Simulation summary

transition-state theory on rev-vdW-DF2//r²SCAN+rVV10 gives the reaction Si3H8(g) + H* → SiH3* + Si2H6(g) (exchange with a surface group; the molecule's Si atom gives one of its own H atoms to the leaving group, and takes the surface's) at a surface Si atom at a step's edge on stepped Si(001)-2x1:H surface, SB steps, no rebonding at the edge (in-plane supercell area 4.73 nm²) (remark: not checked against measurements) a log rate (base 10, s⁻¹ per free site) with the gas at 1 Torr as the initial state, at 400 °C of -8.0, a log rate (base 10, s⁻¹ per free site) with the gas at 1 Torr as the initial state, at 600 °C of -5.8, a log rate (base 10, s⁻¹ per free site) with the gas at 1 Torr as the initial state, at 800 °C of -4.4, a log rate (base 10, s⁻¹ per free site) with the gas at 1 Torr as the initial state, at 1000 °C of -3.4, a log10 of the rate coefficient in s⁻¹ for crossing the barrier out of the adsorbed state at 400 °C of 1.3 and a log10 of the rate coefficient in s⁻¹ for crossing the barrier out of the adsorbed state at 600 °C of 3.8. r2SCAN meta-GGA gives an O atom (bonded to 2 In and 1 Ga; 3.88 Å from the defect) at interstitial H (charge -1; as a hydroxyl; nearest metals Ga at 2.3 Å, Ga at 2.4 Å, Ga at 2.5 Å, In at 2.5 Å and In at 2.8 Å) in a-In–Ga–Zn–O with cation ratio In:Ga:Zn = 2:3:1 (remark: such values missed their lab check; a learned potential made the glass; it may ionize in a larger cell; metals trap two of the electrons, and in HSE06 such forms are almost never as stable as charge +1) a ¹⁷O NMR quadrupolar coupling parameter C_Q of 4.97 MHz and an asymmetry η$_Q$ of the quadrupole coupling tensor of 0.63. r2SCAN meta-GGA predicts that wurtzite Al$_{0.75}$Sc$_{0.25}$N doped with 8.33% Y on the cation sites (film orientation (0001), +2% biaxial strain, single quasi-random Al$_{32}$Sc$_{12}$Y$_4$N$_{48}$ supercell, mono-domain) (remark: not checked against measurements) has a C$_{11}$ of 274 GPa, a C$_{12}$ of 129 GPa, a C$_{13}$ of 122 GPa, a C$_{33}$ of 190 GPa and a C$_{44}$ of 109 GPa. r²SCAN+rVV10 gives Mn_2/α-cristobalite SiO$_2$(101) with 4.9 single Si–OH groups per nm² (most stable cluster geometry obtained, surface reaction not included) (remark: this method missed its lab check) an island binding energy per atom with respect to well-separated adatoms (> 0 if bound) of 0.27 eV, a ΔE for detaching one adatom to infinite separation on the surface of 0.55 eV and a cluster binding energy per atom with respect to atoms in vacuum (> 0 if bound) of 0.71 eV. CCSD(T)//PBE0-D3(BJ) predicts that the gas-phase reaction MoOCl2 → MoOCl + Cl has an enthalpy of reaction at 298 K of 417.2 kJ/mol. r2SCAN meta-GGA gives an O atom (of a hydroxyl; neighbours Zn at 2.02 Å (which has 4 O), Zn at 2.14 Å (3 O), In at 2.16 Å (5 O); H at 0.984 Å; 0.98 Å from the defect) at interstitial H (charge -1; as a hydroxyl; nearest metals Ga at 2.5 Å, Zn at 2.6 Å, Zn at 2.6 Å, In at 2.6 Å and Zn at 2.7 Å) in a-In–Ga–Zn–O with cation ratio In:Ga:Zn = 1:1:4 (remark: not checked against measurements; a learned potential made the glass; it may ionize in a larger cell; metals trap two of the electrons, and in HSE06 such forms are almost never as stable as charge +1; without the cell's charged background, about 0.2 eV higher per unit of positive charge; with the core hole its sign may differ) an initial-state oxygen 1s core-electron binding energy minus its mean value in the film without defects of 0.71 eV and an O 1s binding energy shift in the initial-state approximation, relative to the same atom without the defect of 0.93 eV. r2SCAN meta-GGA predicts that an O atom (bonded to 3 In and 1 Zn; 3.66 Å from the defect) at an O vacancy holding two H (charge +2; as one H on metal and a hydroxyl; the missing O was bonded to 1 In, 1 Ga and 1 Zn; nearest metals Ga at 1.8 Å, In at 2.1 Å, Zn at 2.6 Å, Ga at 3.1 Å and Zn at 3.8 Å) in amorphous InGaZnO4 of low density (4.75 g/cm³) (remark: such values missed their lab check; a learned potential made the glass; the sign means little, as η is near 1) has a ¹⁷O NMR quadrupolar coupling parameter C_Q of 2.72 MHz and an asymmetry η$_Q$ of the quadrupole coupling tensor of 0.98. r2SCAN meta-GGA predicts that an In atom (bonded to 6 O; 2.96 Å from the defect) at interstitial H (charge -1; as a hydroxyl; nearest metals Zn at 2.7 Å, In at 2.7 Å, In at 2.8 Å, Zn at 2.8 Å and In at 3.0 Å) in amorphous In-Zn mixed oxide with a molar In-to-Zn ratio of 1:1 (remark: not checked against measurements; a learned potential made the glass; it may ionize in a larger cell; metals trap two of the electrons, and in HSE06 such forms are almost never as stable as charge +1; includes a lasting rearrangement of the glass; without the cell's charged background, about 0.2 eV higher per unit of positive charge; with the core hole its sign may differ) has an initial-state indium 1s core-electron binding energy minus its mean value in the film without defects of 0.03 eV and an In 1s binding energy shift in the initial-state approximation, relative to the same atom without the defect of 0.12 eV. r²SCAN-D4//rev-vdW-DF2 gives the sublimation reaction 1/2 Nb$_2$Cl$_{10}$(s) = NbCl$_5$(g) (2 formula units per primitive cell of the P21/c molecular crystal) (remark: the same calculation in rev-vdW-DF2 missed its lab check on differences between like compounds) an electronic energy change on sublimation (no vibrational terms) of 71.0 kJ/mol and a subl. enthalpy (298 K) of 66.2 kJ/mol. a collision-limit estimate on ωB97M-V//PBE0-D3(BJ) predicts that the gas-phase reaction Sb(NHtBu)3 → Sb(NHtBu)2 + NHtBu (remark: not checked against measurements) has an upper limit of log10 k∞ (k∞ in s⁻¹) at 200 °C of -7.9, an upper limit of log10 k∞ (k∞ in s⁻¹) at 300 °C of -2.9 and an upper limit of log10 k∞ (k∞ in s⁻¹) at 400 °C of 0.7. harmonic transition-state theory on optB88-vdW//rev-vdW-DF2 predicts that the reaction CH3C(O)O* + O* → CH2C(O)O* + OH* on Mo(110) (remark: the same calculation in rev-vdW-DF2 missed its lab check on barriers) has a lg(k$_f$/s⁻¹) at 200 °C, site-normalised, unit coverages of -1.3, a lg(k$_f$/s⁻¹) at 300 °C, site-normalised, unit coverages of 1.1, a lg(k$_f$/s⁻¹) at 400 °C, site-normalised, unit coverages of 2.8 and a log10 of the reverse rate constant in s⁻¹ at 300 °C, per site at unit coverages of 9.2. rev-vdW-DF2//r²SCAN+rVV10 predicts that the reaction Ga* + 3 F* + CH4(g) → Ga vacancy + GaF2(CH3)(g) + HF(g) at a top Ga atom (originally bonded to 5 F) on GaF3(01-12) at its fivefold site (2.01 nm² cell) (remark: r2SCAN+rVV10 missed its lab check on which materials etch) has a total reaction energy per atom removed of 4.20 eV. HSE06 hybrid DFT predicts that La replacing Ti (LaTi) in tetragonal BTO (remark: the perfect host is probably unstable at 0 K; not checked against measurements) has a zero-phonon transition energy for electron capture by the q = 0 defect of 3.02 eV, a Franck–Condon relaxation energy on electron trapping by the 0 charge state of 1.28 eV, a mean phonon energy E$_{ph}$ for capture of an electron by the 0 charge state of 56 meV, a lower limit on the Huang–Rhys factor for electron capture by a center of charge 0 of 23.0, a classical electron capture barrier ΔE$_b$ (initial charge 0) of 0.59 eV and a luminescence peak if a centre of charge 0 captures an electron radiatively of 1.74 eV. binary-encounter-Bethe (BEB) theory on Hartree-Fock orbitals with an ωB97M-V threshold predicts that gaseous PCl3 (name: phosphorus trichloride) (remark: not checked against measurements) has a 100 eV total electron ionisation (EI) cross-section of 11.5 Å², a 200 eV total electron ionisation (EI) cross-section of 8.85 Å², a 500 eV total electron ionisation (EI) cross-section of 5.06 Å² and a 1000 eV total electron ionisation (EI) cross-section of 3.03 Å². r²SCAN ΔSCF on r²SCAN+rVV10 geometries gives a surface Ru atom (bonded to 6 Al and 4 Ru, and to Br of the adsorbate; 0.1 Å above the adsorbate-free surface's top heavy atom; one of 2 alike) beside reacted HBr (split into Br (on Al and Ru) and H (on Ru)) on bare RuAl (110) substrate (adsorbed at an areal density of 1.00/nm²) (remark: its lab check passed, but had no case like this; its calibration, in a metal, may not carry over; other products may be lower) a Ru 3d5/2 core-electron binding energy (CEBE) from E$_F$ on a scale anchored to one measured line of 278.69 eV. BEEF-vdW on rev-vdW-DF2 geometries predicts that an ordered monolayer of the phosphonic acid C12H11O3P (R-PO(OH)2 → RPO3H* + H*, R = biphenyl-4-yl, H* on a surface anion) on (001) face of bare monoclinic HfO$_2$ (remark: this kind of calculation missed its lab check; at one density or more, includes a rearrangement of the surface; at one density or more, protons moved, so the layer isn't quite the equation's product) has a grafting density that minimizes the energy per molecule (candidates 2.53 and 3.79) of 2.53 molecules/nm².